ωB97M-V//ωB97X-D3(BJ) run on gaseous SiMe2(iPr), name: isopropyldimethylsilicon finished: cation relaxation energy (E_relaxed − E_neutral geometry) = -1.00 eV, E(anion, optimized) − E(anion, neutral geometry) = -0.64 eV
ωB97M-V//ωB97X-D3(BJ) run on gaseous ZrCl2(NH2)2, name: diamidodichlorozirconium finished: cation relaxation energy (E_relaxed − E_neutral geometry) = -0.75 eV